Calculated properties

crystal	case	theory	remark	forward activation energy [eV]
N dangling bond (backed by two Si and one Al) near the interface of Si$_{3}$N$_{4}$ on the polar faces of Al$_{0.25}$Ga$_{0.75}$N	1.2 Å into the amorphous Si3N4 from interface 1, the metal face, (0001), of Al0.25Ga0.75N against Si3N4, total charge 0, reaction: N-H + H′2 → N-H′ + HH′	HISS	one path at one site in one model; an end point may not be fully relaxed; more than one step, with one saddle converged; not checked against measurements	1.32